aluminum nitride (AlN), Al-site Os (OsAl), charge -1, spin 1, about C3v symmetry, nucleus: Os with 4 N at 2.11 to 2.17 Å, part of the defect and with the most spin; PBEsol on HSE06 geometries (remark: transition-metal guests' couplings missed their lab check; much of the isotropic part may be the PAW potential's error; the PAW potential made test molecules' isotropic parts too large; the orbital term is left out, and may be large; the isotropic part lacks core polarization); isotropic ¹⁸⁹Os hyperfine coupling a -102 MHz